SrZrO3 in the perovskite structure with 1 Al and 1 F substituting for Zr and O, respectively, per 8 f.u., lowest arrangement found, stress-free, space group P1, pseudocubic axes a ≤ b ≤ c by DFT (PBEsol) (remark: not checked against measurements; includes local shifts around the defects) => mean polar displacement of Zr along a 0.000 Å, mean polar displacement of Zr along b 0.007 Å, mean polar displacement of Zr along c 0.033 Å